We ran DFT (LDA) on PdPt3Te8 (R-3) (remark: doubtful: differences from other cells or methods may come from unequal k-meshes, smearings or other settings) and found that its B0 is 109 GPa.
We ran DFT-HSE06 on Al2Ga3N3As2 (C2) and found that its average volume per atom is 15 A^3/atom.
When Mn3Cu3Se8 (R-3m) is calculated with DFT-r2SCAN, the electronic density of states near the Fermi level (within about 0.4 eV) is 0.494 states/eV per atom, the spin polarisation in the vicinity of the Fermi level is 39.53 % and the maximum site-projected spin moment is 3.661 Bohr magnetons.
When La2CoCrO6 (R-3) is calculated with PBEsol+U, the maximum site-projected spin moment is 3.180 Bohr magnetons.
We ran r2SCAN+D3(BJ) on substitutional antimony on the titanium site in Cs2TiF6 (Fm-3m) (1 in every 4 substituted) and found that its calculated widest DOS gap near the Fermi level EF is 4.374 eV and its calculated energy gap between occupied and unoccupied states is 0.765 eV.
When Cr substituting for Ir in L10 VIr (P4/mmm) (1 in 16) is calculated with PET-OMat-S (machine-learned potential), the energy of substitution is 1.4 eV.
When HfZrTi2Fe4Ir4Ga4 (I-42m) is calculated with DFT-PBEsol, the E_f is -0.6 eV/atom.
We ran DFT-PBEsol on a (10-10)-oriented surface of MnCuGa (P-62m) (t_film = 20.1 Å) and found that its magnetic moment per atom is 1.0 μB/atom.
We ran rVV10 on Br substituting for Se in Zr3S5Se (P1) (1 in 4) and found that its calculated widest DOS gap near the Fermi level EF is 0.849 eV and its calculated energy gap between occupied and unoccupied states is 0.000 eV.
When RbKCa2Sb2 (P4mm) is calculated with DFT-PBEsol, the electron effective mass m* is 0.64 m0.
We ran DFT-r2SCAN on TiPd8 (I4/mmm) and found that its lattice parameter a is 8.299 angstrom and its lattice constant c is 3.892 angstrom.
We ran sX-LDA on neutral antisite aluminum on the yttrium sublattice in LaYZnAl (F-43m) (32 atoms per supercell) and found that its electronic density of states near the Fermi level (within about 0.4 eV) is 0.656 states/eV per atom.
We ran PBEsol+SOC on the (10-11) surface of UHg2 (P6/mmm) (9.8 Å film) and found that its electronic density of states near the Fermi level (within about 0.2 eV) is 2.153 states/eV per atom, its maximum site-projected spin moment is 1.190 Bohr magnetons and its largest absolute orbital contribution to an atom's magnetic moment is 1.061 Bohr magnetons.
When BaMg2Au (Cmcm) is calculated with PET-OMAD-S (machine-learned potential) (remark: without LO-TO splitting), the highest optical phonon frequency at Γ is 229 cm^-1.
When a (1 1 0)-oriented surface of Nb4RhPt3 (P4/mmm) (t_film = 9.9 Å) is calculated with DFT-PBEsol, the surface energy γ is 2.7 J/m2.
We ran DFT-r2SCAN on a (1 0 0)-oriented surface of LaRh2B2N (I4/mmm) (t_film = 9.7 Å) and found that its electronic density of states near the Fermi level (within about 0.2 eV) is 0.259 states/eV per atom.
We ran r2SCAN+D3(BJ)+SOC on a neutral La interstitial in MgLa14Bi (P4/mmm) (32-atom cell, from the pure elements) (remark: doubtful: it includes the strain energy of another functional's geometry) and found that its formation energy is 0.6 eV.
We ran RS-DDH+SOC on Pb6SnS7 (R-3) and found that its calculated energy gap between occupied and unoccupied states is 0.100 eV.
We ran HSE12s on Ag substituting for Ni in SrNi2Ge (P63/mmc) (1 in 16) and found that its electronic density of states near the Fermi level (within about 0.4 eV) is 0.423 states/eV per atom.
When a (1 1 0)-oriented surface of NdCu2In (Fm-3m) (t_film = 4.7 Å) is calculated with DFT-PBEsol (remark: doubtful), the slab thickness d between the centres of the outermost atoms is 3.059 angstrom and the minimum nearest-neighbour distance is 2.571 angstrom.
We ran DFT-PBEsol on substitutional antimony on the tin site in Ti2Sn (P63/mmc) (1 in every 12 substituted) (remark: doubtful: the average over energy may be far from the value at the Fermi level itself, and can even change the other way) and found that its electronic density of states near the Fermi level (within about 0.4 eV) is 0.935 states/eV per atom.
When substitutional rhodium on the cobalt site in CuCoGaO4 (Imma) (1 in every 4 substituted) is calculated with DFT (LDA) (remark: not the ground state; doubtful), the electronic density of states near the Fermi level (within about 0.4 eV) is 0.708 states/eV per atom, the spin polarisation in the vicinity of the Fermi level is -18.37 %, the total spin moment ms of the cell is 9.299 Bohr magnetons and the maximum site-projected spin moment is 2.636 Bohr magnetons.
We ran DFT (LDA) on a sheet of Ca2In2S5 (P-3m1) (1 layer) and found that its electron effective mass m* is 0.19 m0.
We ran DFT-r2SCAN on W substituting for Ca in CaCuO2 (P4/mmm) (1 in 8) and found that its energy of substitution is 4.5 eV.